According to r2SCAN, the point defect B_{i} in Mo3 Si1 (Pm-3n) (most favorable position, B surrounded by 1 Si and 4 Mo atoms) has a B Bader charge of -1.40 e and a boron atomic volume V from Bader partitioning of 9.9 Å^3.
According to r2SCAN, the Be_{B}–H_{i} complex in hexagonal BN (at the experimental lattice parameters, charge state 0) has a B Bader charge (mean of 3 atoms, 3.1 Å from defect centre) of 2.22 e and a N Bader charge (mean of 2 atoms, 3.6 Å from defect centre) of -2.22 e.